DFT results

Task: estimate the r²SCAN+rVV10 result for the etch step H2O2(g) → H2O (near the surface, with no covalent bond to it) + O (on the site's neighbour Si and the site's own Si), with the surface's Si-Si (the named bond) parted (the first reaction of H2O2 near the Si-Si back bond of (*Si)2(*SiH)Si(OH)) on (2×1) Si(100) with one hydrogen atom chemisorbed on each atom of the surface dimers (A<sub>cell</sub> = 1.18 nm²).
Answer: scissile O–O bond length in the transition-state geometry 1.72 angstrom and ν<sub>imag</sub>(TS) (lower bound) 355 cm-1